First-principles data

With r2SCAN+rVV10, we obtain for the band of the antisymmetric C-H stretch of CH3 bonded to N (the higher in wavenumber of 2 such; 6 modes per cell) at the reacting site after the step Zr-O-H* + Hf(NMe2)4 → Zr-O-Hf(NMe2)3* + HNMe2 (earlier: ZrCl4 binds at O-H and loses Cl as HCl, then H2O replaces the grafted group's Cl with OH, releasing HCl (three times)) on SiO2(101) (α-cristobalite, 4.9 single silanols/nm²) (computational cell 1.6 nm² in area) (remark: such values missed their lab check in r2SCAN+rVV10; the product may have lower forms) an intensity-weighted band centre (harmonic) of 3060 cm-1, a Morse-corrected vibrational frequency of 2926 cm-1 and a harmonic frequency with H replaced by D of 2264 cm-1.